Calculated properties

Formula, Symmetry, System, Method, Remark, Surface energy γ [J/m2], measured
(100)-oriented In1 N5 Sc4 surface, No. 12, 4.6 Å film, PBEsol, -, 3.4, -
(001)-oriented manganese surface, No. 225, 14.0 Å film, PET-OMat-S (machine-learned potential), -, 2.5, -
(010)-oriented B1 Co1 Ni1 surface, No. 46, 9.8 Å film, PBEsol, -, 3.2, -
chalcopyrite AgGaS2, I-42d, "(110) surface, 6.0 Å film", PBEsol, -, 0.4, -
(010)-oriented O2 Sn1 Sr1 surface, No. 11, 4.4 Å film, PBEsol, -, 0.3, -
zinc-blende GaSb, F-43m, "(110) surface, 17.1 Å film", MACE-MPA-0 (machine-learned potential), -, 0.4, -
(001)-oriented α-cristobalite silica surface, No. 92, 7.1 Å film, r2SCAN+D4, doubtful: it includes the strain energy of another functional's geometry, 2.2, SiO2 (phase not stated): mean surface energy = 0.287 J/m² (surface free energy in vacuo)
(110)-oriented potassium surface, No. 229, 3.7 Å film, MACE-MPA-0 (machine-learned potential), -, 0.1, K (Im-3m): mean surface energy = 0.12 J/m²
(11-20)-oriented As1 Cd2 Cl1 surface, No. 160, 6.6 Å film, PBE+D3(BJ), doubtful: it includes the strain energy of another functional's geometry, 0.3, -
(100)-oriented Ni1 Pt1 Si2 surface, No. 31, 5.2 Å film, MACE-MPA-0 (machine-learned potential), -, 1.6, -
(11-20)-oriented Cu2 Ga1 Sr1 surface, No. 166, 6.3 Å film, PBEsol, -, 1.1, -
(0001)-oriented cobalt titanate surface, No. 148, 4.6 Å film, WC, doubtful: it includes the strain energy of another functional's geometry, 1.0, -
(100)-oriented sodium zinc antimonide surface, No. 129, 4.5 Å film, PBE, -, 0.3, -
TiGeSi, C2/c, "(001) surface, 10.8 Å film", vdW-DF2, doubtful: it includes the strain energy of another functional's geometry, 1.1, -
(100)-oriented Ru2 Si2 Y1 surface, No. 139, 6.2 Å film, WC, doubtful: it includes the strain energy of another functional's geometry, 2.4, -
(100)-oriented As1 Cu1 Si1 Zr1 surface, No. 129, 3.6 Å film, optB88-vdW, doubtful: it includes the strain energy of another functional's geometry, 1.6, -